ZnO(0001) (wurtzite, hydroxylated, 5.6 bridging OH/nm²), C atom (in C5H13InNO; bonded to 2 H and 2 C) of the adsorbed product of the step O-InMe(dmp)* + H2O → O-In(OH)(dmp)* + CH4 (earlier: InMe2(dmp) binds at O-H and loses Me as CH4; dmp = 3-dimethylaminopropyl), coverage 0.92 × 10¹⁴ cm⁻² / r2SCAN ΔSCF on r2SCAN+rVV10 geometries (remark: its lab check passed, but had no case like this; the slab has an unscreened polarization field; the slab's own field lowers the top's lines by roughly 0.2 eV against the substrate's; the product may have lower forms) / C 1s BE (vs. E_vac of the adsorbate-free surface, one-point calibration to experiment): 288.71 eV
bare α-quartz SiO2(0001), closed by siloxane bridges, C atom (in C3H8N; bonded to 2 H, C and N) of the adsorbed product of the step Hf(NEtMe)4 → Hf(NEtMe)3* + NEtMe*, coverage 0.70 per nm² / r2SCAN ΔSCF on r2SCAN+rVV10 geometries (remark: its lab check passed, but had no case like this; the product may have lower forms) / C 1s BE (vs. E_vac of the adsorbate-free surface, one-point calibration to experiment): 291.60 eV